Simulation summary

Formula, Symmetry, System, Method, Result
Tl2TaSBr5, "I4mm, No. 107", -, CAM-B3LYP, theoretical lowest direct band-gap energy E_dir 5.617 eV
GaAl3P2As2, Amm2, -1.6% biaxial strain in the (010) plane, DFT-HSE06, theoretical lowest direct band-gap energy E_dir 1.898 eV; strain energy 6.107 meV atom⁻¹; mean in-plane stress σ∥ (positive = tensile) -2.853 GPa
potassium lutetium telluride (KLuTe2), "R-3m, No. 166", -, CAM-B3LYP, theoretical lowest direct band-gap energy E_dir 5.796 eV
C8H16N2O8S2, "P-1, No. 2", "under uniaxial strain of -1.5% in the [001] direction, other dimensions fixed", r²SCAN+D3(BJ), theoretical lowest direct band-gap energy E_dir 3.674 eV